[r²SCAN+rVV10] polar Pca2_1 Hf0.5Zr0.5O2(001) slab between the (110) faces of two tungsten electrodes shorted together, 8 cation planes thick, ordered alloy, bcc W strained to fit the film, abrupt single-domain model, polarization counted from cubic fluorite, with Mg in place of all the outermost cations and 1 O removed for each outermost cation at its top interface, polarized toward the top interface, at the interface that the polarization points away from (remark: not checked against measurements; the film became distorted at an interface): 2D density of Hf(film)···W(electrode) close contacts = 15.1 per nm², d_min(Hf_film–W_electrode) = 2.95 Å, avg. contact length, film Hf to electrode W = 3.52 Å